{"compound": "slab model of the tetragonal Hf0.5Zr0.5O2 (100) surface (P42/nmc, free-standing, 8 cation layers)", "system": "3.6 × 3.6 × 5.2 Å indexing cell, Hf,Zr alternating planes, 2 N for 3 O, 1× on each face per 37 Å²", "method": "r2SCAN+rVV10", "remark": "the same calculation in HSE06 missed its lab check; it may have no barrier to the lower form; only metastable; the k-mesh can miss a band edge", "ionization energy from the bulk VBM at the surface with the higher vacuum level [eV]": 6.45, "depth of the bulk valence band maximum below the lower of the two surface vacuum levels [eV]": 6.23}